With rev-vdW-DF2//r²SCAN+rVV10, we obtain for the reaction [C4H9S]* + WOCl4 → Cl* + [C4H9S]WOCl3* at a full inhibitor layer of butanethiol (bound by BuSH → C4H9S* + ½ H2; 5.6 per nm²), less one molecule per cell, on bare (100) face of TiN (supercell area of 1.78 nm²) (remark: not checked against measurements; other bonds change too; the reference layer relaxed to a lower form) an energy of the adsorbed products relative to the separated reactants of -1.18 eV and a reaction energy between isolated reactants and isolated products of 0.49 eV.
Calculations on the reaction O-H* + MoCl5 → O-MoCl4* + HCl at a full inhibitor layer of (dimethylamino)dimethyl(octyl)silane (bound by SiMe2(nOct)(NMe2) + H* → SiC10H23* + C2H7N; 2.8 per nm²) on amorphous SiO2 with 4.1 OH per nm² (1.45 nm² cell) with rev-vdW-DF2//r²SCAN+rVV10 (remark: not checked against measurements; one patch of a glass that a learned potential made; the slab has a lower form) yield an energy of the adsorbed products relative to the separated reactants of 2.61 eV.
Calculations on the reaction BuSH → SBu* + H* (by S-H scission, on the surface's metal atoms; BuSH = butanethiol) on bare cubic TaN(100), distorted (1.54 nm² cell) with optB88-vdW//r²SCAN+rVV10 (remark: not checked against measurements; a structure isn't fully relaxed; its electronic state is in doubt; the ideal slab's distortion is peculiar to this cell) yield a reaction energy from the separated reactants to the adsorbed products, with the surface annealed of -2.57 eV.
Calculations on the reaction [C2H4S2]H* + Hf(NMe2)4 → [C2H4S2]Hf(NMe2)3* + HNMe2 (Hf(NMe2)4 = tetrakis(dimethylamido)hafnium) at a full inhibitor layer of 1,2-ethanedithiol (bound by ethanedithiol + NH2* → C2H5S2* + NH3; 3.4 per nm²) on amorphous Si3N4 film surface with NH2 and NH site densities of 4.3 and 4.3 nm⁻², respectively (supercell area of 1.16 nm²) with ωB97M-V//r²SCAN+rVV10 (remark: not checked against measurements; its edge-sharing tetrahedra may be unusually reactive; one patch of a glass that a learned potential made; the reference layer relaxed to a lower form; the slab has a lower form) yield an energy of the adsorbed products relative to the separated reactants of -2.05 eV and a reaction energy between isolated reactants and isolated products of -1.22 eV.
Calculations on the reaction [C6H7N]* + HfCl4 → [C6H7N]·HfCl4 at a full inhibitor layer of aniline (bound by aniline → aniline*; 3.3 per nm²) on amorphous HfO2 bearing 6.7 fluorine atoms per square nanometer (supercell area of 1.19 nm²) with r²SCAN+rVV10 (remark: not checked against measurements; one patch of a glass that a learned potential made; the slab has a lower form) yield an energy of the adsorbed products relative to the separated reactants of -0.33 eV and a reaction energy between isolated reactants and isolated products of 0.85 eV.
With optB88-vdW//r²SCAN+rVV10, we obtain for the reaction Mo(PhEt)2 → Mo(PhEt)* + PhEt (Mo(PhEt)2 = bis(ethylbenzene)molybdenum) on (0001) surface of wurtzite CoO bearing 5.7 bridging OH groups per square nanometre, representing cobalt native oxide (supercell area of 1.40 nm²) (remark: not checked against measurements; this method nearly closes the oxide's gap) an energy of the adsorbed products relative to the separated reactants of -2.02 eV, a reaction energy between isolated reactants and isolated products of -1.13 eV and an energy of desorption of the volatile product of 0.90 eV.
With rev-vdW-DF2//r²SCAN+rVV10, we obtain for the reaction [C4H9S]* + MoCl5 → Cl* + [C4H9S]MoCl4* at a full inhibitor layer of butanethiol (bound by BuSH → C4H9S* + ½ H2; 5.3 per nm²), less one molecule per cell, on W(110), with half a layer of O in threefold hollows (2×1) (1.70 nm² cell) (remark: not checked against measurements; the reference layer relaxed to a lower form) an energy of the adsorbed products relative to the separated reactants of -1.07 eV and a reaction energy between isolated reactants and isolated products of 0.31 eV.
With r²SCAN+rVV10, we obtain for the reaction [C2H5O]* + MoCl5 → Cl* + [C2H5O]MoCl4* at a full inhibitor layer of ethanol (bound by EtOH → C2H5O* + ½ H2; 5.4 per nm²) on clean cobalt (0001) surface (supercell area of 1.47 nm²) (remark: not checked against measurements) an energy of the adsorbed products relative to the separated reactants of -2.61 eV.